Simulation summary

formula & space group & case & functional & remark & result \\
\hline
Na(H$_{3}$PO$_{4}$)(HSO$_{4}$) & #4 & - & r²SCAN+rVV10 & - & vibrational free energy F$_{vib}$ at T = 50 K 147 meV per atom; vibrational free energy F$_{vib}$ at T = 100 K 145 meV per atom; vibrational free energy F$_{vib}$ at T = 200 K 137 meV per atom; vibrational free energy F$_{vib}$ at T = 298 K 124 meV per atom; vibrational free energy F$_{vib}$ at T = 600 K 59 meV per atom; vibrational free energy F$_{vib}$ at T = 1000 K -72 meV per atom \\
Ca4YO(BO3)3 & Cm & - & r²SCAN & signs depend on the cell's orientation & r$_{62}$^el -0.76 pm/V; r$_{33}$^el 0.30 pm/V; r$_{21}$^el -0.77 pm/V; r$_{31}$^el 0.41 pm/V; r$_{42}$^el -0.49 pm/V; r$_{11}$^el 0.25 pm/V \\
LaAgOSe & #129 & T = 300 K & r²SCAN & - & median speed of heat-carrying phonons along the lowest-κ direction 2.1 km s⁻¹; τ$_{median}$ of heat carriers along the axis of smallest κ 15 ps \\
cesium zirconium phosphate & #167 & T = 300 K & r²SCAN & - & ω at 50% κ$_{ph}$ accumulation (100 nm grains) 96 cm⁻¹; ω at 90% κ$_{ph}$ accumulation (100 nm grains) 250 cm⁻¹ \\